First-principles data

## TiNb2 (I4/mmm), neutral Ti vacancy, 27-atom cell, Nb-rich
r2SCAN+SOC results
remark: doubtful: it includes the strain energy of another functional's geometry
energy of formation: 2.36 eV

## Al2InNiIr2Ti3 (Amm2), neutral v_Ti center (site 1 of 2), 27-site supercell, all Δμ = 0 relative to the elemental phases
HSE06 hybrid DFT results
remark: doubtful: it includes the strain energy of another functional's geometry
energy of formation: 3.92 eV